Simulation summary

At the r2SCAN level, the (1 0 2) face of Ca₄SiTe₂ (Pnma) shows a surface formation energy of 0.50 J/m2.
At the r2SCAN+rVV10 level, Rb₆AlSb₃ (P2₁/m) shows a shear modulus of 8 GPa and an elastic modulus of 21 GPa.
According to HSEsol, Zn₂₃Be₈SnTe₃₂ (P4̄2m) has a computed band-gap energy (incl. SOC) of 1.43 eV, a calculated density of 5.60 g cm⁻³ and an energy above the convex hull of competing phases of 40 meV per atom.
According to r2SCAN, a neutral V_O center in AcTiO₃ (I4/mcm) has a change in net magnetic moment per vacancy of 0.00 μ_B.
According to r2SCAN, Ti₈Pt₈GaGe₄Si₃ (I4̄m2) has a compression modulus of 170 GPa.
According to r2SCAN, La₂(O₂)₃ (R3̄c) has a magnetic moment per atom of 0.00 Bohr magnetons per atom.
At the r2SCAN level, PbSn₂O₄ (P4₂/mbc) shows a V/N of 17.9 A^3/atom.
According to the study of doping limits (r2SCAN, against HSE06's band edges), ordered Cs₂Na₀.₂₅Li₀.₇₅Ge₃As (R3) has a depth of the n-type pinning level below the bottom of the conduction band of 0.71 eV.
At the r2SCAN level, Sr4GeP4 (P-43n) shows a ΔHf of -1.15 eV per atom.
According to PBEsol, Ta₆CN₂ (P312) has a magnetic moment per atom of 0.00 Bohr magnetons per atom.
According to PBE0, Sr₂₃HgZr₄O₃₂ (Amm2) has a computed bandgap energy of 5.05 eV.
According to G₀W₀@r2SCAN, RbLiHfO₃ (C2/c) has a min. Eg^dir (G0W0, r2SCAN start) of 6.89 eV and a direct QP gap minus fundamental QP gap (G_0W_0 from r2SCAN) of 0.03 eV.
At the r2SCAN+rVV10 level, ZrOSe (P4/nmm) shows a V/N of 17.0 A^3/atom.
According to r2SCAN, the (0001) face of LaTi₆N₉ (P3̄1m) has a VBM depth below vacuum of 2.38 eV.
According to r2SCAN, the (101̄4) face of NdCuO₃ (R3̄c) has a work function of 5.94 eV.
At the r2SCAN+rVV10 level, ordered Mg₀.₂Zn₀.₈Te (I4̄) shows a compression modulus of 49 GPa.